As₂Ga₂ORb₂ (C2/m) (in the unit cell of Rb₂In₂As₂O) was studied in PBEsol, where its photon energy at which the absorption coefficient reaches 10 μm⁻¹ equals 1.394 eV, its reflectivity at 589 nm equals 30.51 %, its index of refraction at 589 nm equals 3.241, its extinction coefficient k at 589 nm equals 0.818, its index of refraction at 193 nm equals 1.031 and its extinction coefficient k at 193 nm equals 1.798.

Within HSE06, Ruddlesden-Popper Ba2ZrO4 (I4/mmm) (+3% uniaxial strain along [001], other dimensions held) is found to have a photon energy at which the absorption coefficient reaches 10 μm⁻¹ of 5.656 eV, a reflectivity at 589 nm of 10.57 %, an index of refraction at 589 nm of 1.964, an extinction coefficient k at 589 nm of 0.000, an index of refraction at 193 nm of 2.633 and an extinction coefficient k at 193 nm of 0.657.

Within r2SCAN0, Al₂O₆PbZr (R3) is found to have a photon energy at which the absorption coefficient reaches 10 μm⁻¹ of 5.760 eV, a reflectivity at 589 nm of 12.05 %, an index of refraction at 589 nm of 2.063, an extinction coefficient k at 589 nm of 0.000, an index of refraction at 193 nm of 2.436 and an extinction coefficient k at 193 nm of 0.261.

chalcopyrite AgInSe2 (I-42d) (+1.6% uniaxial strain along [001]) was studied in B1WC, where its photon energy at which the absorption coefficient reaches 10 μm⁻¹ equals 2.191 eV, its reflectivity at 589 nm equals 24.73 %, its index of refraction at 589 nm equals 2.910, its extinction coefficient k at 589 nm equals 0.420, its index of refraction at 193 nm equals 2.340 and its extinction coefficient k at 193 nm equals 1.498. In experiments on unstrained AgInSe2 (chalcopyrite, I-42d), the refractive index is 2.62 (at 10600 nm).

Zn2CuGaSe4 (Fmm2) was studied in HSE06, where its photon energy at which the absorption coefficient reaches 10 μm⁻¹ equals 3.043 eV, its reflectivity at 589 nm equals 24.20 %, its index of refraction at 589 nm equals 2.934, its extinction coefficient k at 589 nm equals 0.092, its index of refraction at 193 nm equals 2.853 and its extinction coefficient k at 193 nm equals 1.579.

C₅H₃BrN₂O₂ (P1) (P = 4 GPa) was studied in DD-r2SCANH+SOC, where its photon energy at which the absorption coefficient reaches 10 μm⁻¹ equals 4.192 eV, its reflectivity at 589 nm equals 11.00 %, its index of refraction at 589 nm equals 1.993, its extinction coefficient k at 589 nm equals 0.000, its index of refraction at 193 nm equals 1.946 and its extinction coefficient k at 193 nm equals 0.741.

Within PBEsol, BeZn3TeS3 (R3m) is found to have a photon energy at which the absorption coefficient reaches 10 μm⁻¹ of 3.191 eV, a reflectivity at 589 nm of 23.30 %, an index of refraction at 589 nm of 2.864, an extinction coefficient k at 589 nm of 0.074, an index of refraction at 193 nm of 2.080 and an extinction coefficient k at 193 nm of 2.515.

calcium tungstate (CaWO₄) (I4₁/a) (+6.75% [110]/[001] shear strain) was studied in Hartree-Fock, where its photon energy at which the absorption coefficient reaches 10 μm⁻¹ equals 14.19 eV, its reflectivity at 589 nm equals 5.723 %, its index of refraction at 589 nm equals 1.629, its extinction coefficient k at 589 nm equals 0.000, its index of refraction at 193 nm equals 1.686 and its extinction coefficient k at 193 nm equals 0.000. In the lab, unstrained CaWO4 (scheelite, I41/a) shows a refractive index of 1.918 (at 589 nm).